Q: What does r²SCAN give for Pr4Na5Si4O16F in #82?
A: The volume per atom is 13 Å3/atom.

Task: estimate the r2SCAN+U result for NpUCsO6 in #74.
Answer: volume per atom 19 Å3/atom

Q: What does r²SCAN give for Al6PdY2Si4 in #166?
A: The volume per atom is 19 Å3/atom.

Task: estimate the r²SCAN result for Zr4PdAs in P4/mcc.
Answer: volume per atom 20 Å3/atom

Task: estimate the r²SCAN result for Ni7Ca3Si2 in #166.
Answer: volume per atom 15 Å3/atom

Q: What does r²SCAN give for Y6Zn5Ge in Cmmm?
A: The volume per atom is 23 Å3/atom.

Q: What does r²SCAN give for AmAg6F12 in #2?
A: The volume per atom is 16 Å3/atom.

Q: What does r2SCAN+rVV10 give for C15H17N3O2 in #4?
A: The volume per atom is 8 Å3/atom.